DFT results

Calculations on monoclinic Na2ScAsS4 in P2/m, #10 with r²SCAN+D3(BJ)-ATM yield a hole eff. mass (directional harmonic avg.) of 0.444 m₀. With r2SCAN, we obtain for orthorhombic MoCu5 in Cmmm, #65 an average DOS within approximately ±0.2 eV of the Fermi level of 0.498 states/eV per atom. Calculations on tetragonal Ni2CuSn in I4/mmm, #139 ((001) in-plane biaxial strain of +1%) with WC yield an average DOS within approximately ±0.2 eV of the Fermi level of 0.597 states/eV per atom and a Fermi velocity averaged over the Fermi surface of 5.070 10⁵ m/s. With r2SCAN, we obtain for trigonal TiMoSiC3 in P3m1, #156 an E_f of -0.03 eV/atom. Calculations on MgHgO2 in R-3m (at 16 GPa) with DD-r²SCANH yield a calculated minimum direct band gap of 3.882 eV. Calculations on monoclinic InAl2GaAs2Sb2 in Pm, #6 ((010) in-plane biaxial strain of -1.5%) with HISS+SOC yield a calculated minimum direct band gap of 0.869 eV, a strain-induced change in total energy of 5.288 meV/atom and an average in-plane normal stress (+ tensile, − compressive) of -2.119 GPa. Calculations on rhombohedral Hf2In2N in R-3m, #166 (P = 8 GPa) with PET-OMAD-S (machine-learned potential) (remark: without LO-TO splitting) yield a highest optical phonon frequency at Γ of 549 cm⁻¹. Calculations on rhombohedral BaPdLiGa in R3m, #160 with PET-OMat-S (machine-learned potential) yield a lowest zone-centre optic mode frequency (negative when imaginary) of 46.01 cm⁻¹. With rVV10, we obtain for monoclinic TaNb2Te6H3 in Cm, #8 (remark: doubtful) a me* of 0.47 m₀. Calculations on rhombohedral Y6NbO12 in R-3, #148 with HSE06 yield an E_f of -3.43 eV/atom. Calculations on monoclinic lithium hydrogen selenide in Cc, #9 with r2SCAN yield a lowest zone-centre optic mode frequency (negative when imaginary) of 80.05 cm⁻¹. With TASK, we obtain for BeCdSi2P4 in I-4 (on the lattice of BeZnSi2P4) a calculated VBM–CBM gap of 1.84 eV. With r2SCAN, we obtain for trigonal SnGe5 in P3m1, #156 (P = 1.5 GPa) (remark: without LO-TO splitting) a highest optical phonon frequency at Γ of 288 cm⁻¹. With PBEsol, we obtain for hexagonal NaTe in P63/mmc, #194 an average volume per atom of 31.6 Å³ per atom. Calculations on monoclinic Cs4Si2AsP3 in Cm, #8 with r²SCAN+D4 (remark: doubtful: it includes the strain energy of another functional's geometry) yield a mixing enthalpy with respect to Ibam Cs2SiP2 and Ibam Cs2SiAs2 of 1.029 meV/atom. With r²SCAN+D3(BJ), we obtain for monoclinic CaBiBO4 in C2/m, #12 an average high-frequency dielectric constant of 3.857 and a static refractive index n(0) averaged over directions of 1.964. With EAM (force field), we obtain for Ag8CuNi in Cmmm (-1.5% biaxial strain in the (001) plane) a lowest zone-centre optic mode frequency (negative when imaginary) of 67.37 cm⁻¹. Calculations on trigonal H2Mg2O3 in P-3m1, #164 with HSE06+D3(BJ) (remark: without LO-TO splitting) yield a highest optical phonon frequency at Γ of 3955 cm⁻¹. Calculations on orthorhombic CdPbGeO4 in Pmc21, #26 (under biaxial strain of +1.6% in the (100) plane, other dimensions fixed) with MN15-L yield an average DOS within approximately ±0.4 eV of the Fermi level of 0.103 states/eV per atom. Calculations on monoclinic CaNbVO6 in Cm, #8 with PBEsol (remark: doubtful) yield a me* of 2.50 m₀. Calculations on monoclinic tantala in C2/m, #12 with PET-OMAD-S+D3(BJ) (machine-learned potential) yield a highest Gamma-point phonon wavenumber of the calculated cell of 905.4 cm⁻¹. With PBEsol, we obtain for tetragonal MgZrSb in P4/nmm, #129 a bulk modulus B of 75 GPa. With HSE06, we obtain for Mg2AlGa3O8 in R-3m an average volume per atom of 10.1 Å³ per atom. With r2SCAN, we obtain for hexagonal HfScB4 in P6/mmm, #191 a density of 7.408 g/cm3, a mean NN distance of 2.048 angstrom, a lattice parameter a of 3.137 angstrom, a cell parameter along the c axis of 7.016 angstrom and a mean bond length between the Sc site and its 12 nearest neighbours of 2.531 angstrom. With PET-MAD-S 1.6 (machine-learned potential), we obtain for AgYSn2 in P4/mmm (on the lattice of MgYSn2) a lowest zone-centre optic mode frequency (negative when imaginary) of 40.91 cm⁻¹. Calculations on trigonal Ga2Al2AsP3 in P3m1, #156 with PET-OMat-S (machine-learned potential) yield a lowest zone-centre optic mode frequency (negative when imaginary) of 55.85 cm⁻¹. Calculations on 2H-tungsten diselenide with HSE06 yield a calculated VBM–CBM gap of 1.52 eV. Measurements on it find a band gap of 1.2 eV (2H, bulk, indirect). With r2SCAN, we obtain for tetragonal TiNbMoZn in P4mm, #99 a density of 7.836 g/cm3, a mean NN distance of 2.734 angstrom, a lattice parameter a of 3.260 angstrom, a cell parameter along the c axis of 6.023 angstrom and a mean bond length between the Zn site and its 14 nearest neighbours of 2.947 angstrom. With r²SCANh, we obtain for rhombohedral Zn5S3SeTe in R3m, #160 a calculated minimum direct band gap of 1.310 eV. With r²SCAN+D3(BJ), we obtain for tetragonal calcium chloride a calculated VBM–CBM gap of 5.92 eV. Experiment gives CaCl2 (Pnnm) a band gap of 10.5 eV (single crystal, XPS and quantum yield). With PBEsol, we obtain for MnMo3Co4 in I4/mmm an E_f of 0.01 eV/atom. With SCAN+rVV10, we obtain for Ge5S4Te in I-4m2 (remark: doubtful: it includes the strain energy of another functional's geometry) an E_f of 0.03 eV/atom.